Calculated properties

[r²SCAN+rVV10 with HSE06 band edges] HfW2(110) on a Bi4Si3O12(110) substrate (remark: this method failed a lab check: a barrier's change between two metals on one substrate): ΦBn = 1.76 eV
[r²SCAN+rVV10 with HSE06 band edges] TaP(001) on a Ba2ZrS4(001) substrate (remark: this method failed a lab check: a barrier's change between two metals on one substrate): ΦBn = 0.12 eV, ΦBp = 1.24 eV
[r²SCAN with HSE06 band edges] TiSi2 on CdZnTe2(001) (remark: this method failed a lab check: a barrier's change between two contacts on one III–V crystal; this method failed a lab check: a barrier's change between two nitrides or other such compounds on Si or Ge): ΦBn = 0.71 eV, ΦBp = 0.77 eV
[r²SCAN+rVV10 with HSE06 band edges] Ni3S2(10-11) on a FeSe2(101) substrate (remark: this method failed a lab check: a barrier's change between two metals on one substrate): ΦBn = 0.65 eV, ΦBp = 0.90 eV
[r²SCAN+rVV10 with HSE06 band edges] Al(111)–ML BiOCl interface (remark: this method failed a lab check: a barrier's change between two contacts, against spectra): ΦBn = -0.372 eV, ΦBp = 3.793 eV
[r²SCAN+rVV10 with HSE06 band edges] HfMo2(110) on a BiAlO3(11-20) substrate (remark: this method failed a lab check: a barrier's change between two metals on one substrate): ΦBn = 0.51 eV
[r²SCAN with HSE06 band edges] InAlAs2(001)/RhSb interface (remark: this method failed its lab check): ΦBn = 0.67 eV, ΦBp = 0.69 eV
[r²SCAN with HSE06 band edges] Ge(001)/Yb3Ge5 interface: ΦBn = 0.29 eV
[r²SCAN+rVV10 with HSE06 band edges] Hf2S(10-10) on a BiPO4(0001) substrate (remark: this method failed a lab check: a barrier's change between two metals on one substrate): ΦBn = 1.09 eV
[r²SCAN+rVV10 with HSE06 band edges] Fe2B(001) on a 4H SiC(11-20) substrate (remark: this method failed a lab check: a barrier's change between two metals on one substrate): ΦBn = 1.27 eV
[r²SCAN+rVV10 with HSE06 band edges] SiO2(111) (α-cristobalite structure) covered by Au(111): ΦBn = 3.18 eV; vs experiment: Au on SiO2 (amorphous): Schottky barrier for electrons 4.1 eV (typical value)
[r²SCAN with HSE06 band edges] InAlAs2(001)/Y3Au2 interface (remark: this method failed its lab check): ΦBn = 0.17 eV
[r²SCAN+rVV10 with HSE06 band edges] P6/mmm LaZn5(10-10) on Pm-3m CsPbBr3(100) (remark: this method failed a lab check: a barrier's change between two metals on one substrate): ΦBn = 0.06 eV
[r²SCAN+rVV10 with HSE06 band edges] Pd(001) on Si3N4(10−10) (α-silicon nitride structure): ΦBn = 4.31 eV
[r²SCAN+rVV10 with HSE06 band edges] Ti2AlN(0001) on a MgSc2S4(100) substrate (remark: this method failed a lab check: a barrier's change between two metals on one substrate): ΦBn = 0.13 eV
[r²SCAN with hybrid band edges] amorphous Al0.9Zn0.1O1.45 on 4H-SiC (remark: a learned potential made the glass; this method failed a lab check: barrier for electrons): conduction band offset (CBO, Al0.9Zn0.1O1.45 relative to 4H-SiC) = 0.499 eV
[r²SCAN+rVV10 with HSE06 band edges] NbAs(001) on an Al4C3(0001) substrate (remark: this method failed a lab check: a barrier's change between two metals on one substrate): ΦBn = 1.59 eV, ΦBp = 0.55 eV
[r²SCAN with HSE06 band edges] InGaAs2(001)/HfGe2 interface (remark: this method failed a lab check: a barrier's change between two contacts on one III–V crystal; this method failed a lab check: a barrier's change between two nitrides or other such compounds on Si or Ge): ΦBn = 0.02 eV, ΦBp = 0.50 eV
[r²SCAN+rVV10 with HSE06 band edges] WC(10-10) on a MgSc2S4(100) substrate (remark: this method failed a lab check: a barrier's change between two metals on one substrate): ΦBn = 0.84 eV, ΦBp = 1.77 eV
[r²SCAN+rVV10 with HSE06 band edges] NiGe(101) on a PbI2(0001) [4H polytype] substrate (remark: this method failed a lab check: a barrier's change between two metals on one substrate): ΦBn = 0.00 eV
[r²SCAN+rVV10 with HSE06 band edges] Ag(111)–ML PbI2 interface (remark: this method failed a lab check: a barrier's change between two contacts, against spectra): ΦBn = -0.366 eV
[r²SCAN+rVV10 with HSE06 band edges] Ti5Si3(10-10) on a Bi12GeO20(110) substrate (remark: this method failed a lab check: a barrier's change between two metals on one substrate): ΦBn = 1.03 eV
[r²SCAN+rVV10 with HSE06 band edges] Cmcm TiSi2(001) on Cmcm TlI(111) (remark: this method failed a lab check: a barrier's change between two metals on one substrate): ΦBn = 0.78 eV
[r²SCAN+rVV10 with HSE06 band edges] TaC(100) on a SnS(100) substrate (remark: this method failed a lab check: a barrier's change between two metals on one substrate): ΦBn = -0.01 eV